Task: estimate the r²SCAN molecular dynamics result for a recoiling Al atom in AlSb (F-43m) (bonded to 4 Sb, 144-atom cell at 0 K, kicked about 3° off [111], 3° from pointing at a bonded neighbour, on a line that passes 0.1 Å from the Sb atom 2.7 Å ahead, one trajectory after a recoil of 13.1 eV).
Answer: time of the highest potential energy 13.9 fs, distance of the struck atom from its site (at the highest potential energy) 1.03 Å, closest Al-Al approach in the cell 2.47 Å, closest Al-Sb approach in the cell 1.71 Å and closest Sb-Sb approach in the cell 2.94 Å

Q: What does HSE06 give for a nearest-neighbor Mg_Hf–Y_Hf pair in HfZrO4 (Pc) (polar orthorhombic, layer-by-layer Hf/Zr ordering on (001), defect charge 0, total spin 1/2, defect point group ≈ C1) (remark: a lower, rearranged state exists)?
A: The net spin on all the Hf atoms is -0.01 electrons, the net spin on all the Mg atoms is 0.00 electrons, the net spin on all the O atoms is 1.03 electrons, the net spin on all the Y atoms is 0.00 electrons and the net spin on all the Zr atoms is -0.03 electrons.